thermal ALD of Cu on Cu(111) from Cu(P(CH3)3)Cp, then O3, then H2 (doses: 10 Pa for 2 s then 100 Pa for 10 s then 100 Pa for 10 s, with 5 s purges) was studied in a mean-field microkinetic model on optB88-vdW//rev-vdW-DF2 (worse than guessing on published processes) (remark: this model missed its lab check; the precursor already loosens a ligand as it lands; the model has no sink for the precursor's carbon, so any that stays limits growth; saturation is unsure, as dense layers rebuild the surface), where its lowest temperature of the ALD window (scanned from 50 to 400 °C) equals 200 °C.
Within HSE06 on r2SCAN geometries, an O atom (bonded to 3 Ga; 3.64 Å from the defect) (the lower in coupling of 2 such) at an O vacancy holding two H (charge +2; as one H on metal and a hydroxyl; the missing O was bonded to 3 Ga; nearest metals Ga at 1.9 Å, Ga at 2.3 Å, Ga at 2.5 Å, Ga at 2.7 Å and Ga at 2.9 Å) in a-Ga2O3 (remark: such values missed their lab check; a learned potential made the glass) is found to have a quadrupole coupling C_Q of ¹⁷O of 4.94 MHz.